Calculated properties

Crystal  Space group  Functional  Remark  Result
TiCdKCl6  C2/c  r2SCAN+U+rVV10  -  mean spins with what they induce (Ti) 1 μB
GaNiO3  P-1  r2SCAN+U  Some of its fitted couplings may be false, so none of these values can be relied on  mean spins with what they induce (Ni) 1 μB
SnFeNa2F6  P1  r2SCAN+U  -  mean spins with what they induce (Fe) 4 μB
CrMn4F10  R-3m  r2SCAN+U  -  mean spins with what they induce (Cr) 4 μB
K2FeH3P2O8F2  P21  r2SCAN+U  -  mean spins with what they induce (Fe) 5 μB
Zn2MgLa2  Cmmm  r2SCAN  -  mean spins with what they induce (La) 0.55 μB
K2FeC2O6  C2/m  r2SCAN+U  -  mean spins with what they induce (Fe) 4 μB
CoPO4  Pnma  r2SCAN+U  -  mean spins with what they induce (Co) 4 μB
MoWCrO6  P-31c  r2SCAN+U  -  mean spins with what they induce (Cr) 3 μB; mean spins with what they induce (Mo) 3 μB
Cu2CoGa  P4/mmm  r2SCAN  -  mean spins with what they induce (Co) 1.71 μB
MnAg4Cl6F  F-43m  r2SCAN  -  mean spins with what they induce (Mn) 3.99 μB
Au2AgF12  P-1  r2SCAN+rVV10  -  mean spins with what they induce (Ag) 1 μB
CaIrF6·2H2O  P21/c  r2SCAN  -  mean spins with what they induce (Ir) 1 μB
MnCoO3  C2/m  r2SCAN  -  mean spins with what they induce (Co) 2.91 μB; mean spins with what they induce (Mn) 2.91 μB
Cr2V6Ti  C2/m  r2SCAN  -  mean spins with what they induce (Cr) 0.93 μB
BaCu3Pd4O12  Im-3  r2SCAN  -  mean spins with what they induce (Cu) 0.70 μB
CuRh2Sb  Fm-3m  r2SCAN  -  mean spins with what they induce (Rh) 0.10 μB
L10 PtPd  -  r2SCAN  -  mean spins with what they induce (Pd) 0.34 μB; mean spins with what they induce (Pt) 0.37 μB
K3V2Cl9  P63/mmc  r2SCAN+U+rVV10  Some of its fitted couplings may be false, so none of these values can be relied on  mean spins with what they induce (V) 2 μB
Cu2Ca3O4Br2  I4/mmm  r2SCAN  -  mean spins with what they induce (Cu) 0.59 μB
AuNi4Lu  F-43m  r2SCAN  -  mean spins with what they induce (Ni) 0.32 μB
Rb2CuCr4O14·2H2O  P-1  r2SCAN+U  -  mean spins with what they induce (Cu) 1 μB
MnNiF6  R-3  r2SCAN+U  -  mean spins with what they induce (Ni) 2 μB; mean spins with what they induce (Mn) 3 μB
CrCuKCl6  C2  r2SCAN+U+rVV10  -  mean spins with what they induce (Cu) 1 μB; mean spins with what they induce (Cr) 3 μB
double perovskite MoLa2LiO6  -  r2SCAN+U  -  mean spins with what they induce (Mo) 1 μB
Zr2CrIn2S6  C2/m  r2SCAN  -  mean spins with what they induce (Cr) 3.9 μB
W2Ti  P-3m1  r2SCAN  -  mean spins with what they induce (Ti) 0.43 μB
FeCoF4  P21/c  r2SCAN+U  -  mean spins with what they induce (Co) 3 μB; mean spins with what they induce (Fe) 4 μB
Ag2NaGeF8  P2/m  r2SCAN+rVV10  -  mean spins with what they induce (Ag) 0.50 μB
Na4MnSbO6  P1  r2SCAN+U  -  mean spins with what they induce (Mn) 4 μB
Zr2CrZn  P4/mmm  r2SCAN  -  mean spins with what they induce (Cr) 1.73 μB
CuGdS2  P21/c  r2SCAN  -  mean spins with what they induce (Gd) 7 μB